Computed values

(10$\bar{1}$1) La$_3$SnO$_6$ surface (R$\bar{3}$), terminated by half a plane of Sn over O, from the bulk band edges / HSE06 / ionization energy: 4.22 eV
(001) La$_2$CuScTe$_5$ surface (Cmc2$_1$), terminated by half a plane of La over Te, from the bulk band edges / r2SCAN+rVV10 / ionization energy: 3.99 eV
(211) CsCl-type BaSe surface, terminated by half a plane of BaSe over BaSe, from the bulk band edges / r2SCAN+rVV10 / ionization energy: 4.06 eV; vs measured: BaSe (cubic, Fm-3m): ionisation energy 4.7 eV (298 K, photoelectric threshold)
(100) CuHg$_2$AlTe$_4$ surface (Pmn2$_1$), terminated by CuAlTe$_2$ over Hg$_2$Te$_2$, from the bulk band edges / HSE06 / ionization energy: 5.17 eV
(100) half-Heusler TiCoAs surface, terminated by half a plane of Co over TiAs, from the bulk band edges / r2SCAN / ionization energy: 4.44 eV
(11$\bar{2}$0) SrMnSeO$_6$ surface (P312), terminated by O over O and O, from the bulk band edges / r2SCAN+U / ionization energy: 7.49 eV
(110) LaNiB$_3$O$_7$ surface (Cmme), terminated by half a plane of BO over O, from the bulk band edges / r2SCAN+U / ionization energy: 7.40 eV
(110) Li$_3$TiF$_6$ surface (C2/c), terminated by 3 F (out of 4 F) over 2 F, from the bulk band edges / r2SCAN+U / ionization energy: 4.84 eV
(130) Sr$_2$ZnAsP surface (Cmc2$_1$), terminated by Sr over Zn, from the bulk band edges / r2SCAN+rVV10 / ionization energy: 2.95 eV
(13$\bar{3}$) monoclinic Li$_2$TiO$_3$ surface, terminated by Li$_2$TiO$_3$ over Li$_2$TiO$_3$, from the bulk band edges / r2SCAN / ionization energy: 6.41 eV
(001) CoSbS surface (Pbca), terminated by S over Co, from the bulk band edges / HSE06 / ionization energy: 5.59 eV
(10$\bar{2}$) Tutton's salt Cs$_2$Fe(SO$_4$)$_2$·6H$_2$O surface, terminated by half a plane of H over half a plane of H and H, from the bulk band edges / HSE06 / ionization energy: 4.78 eV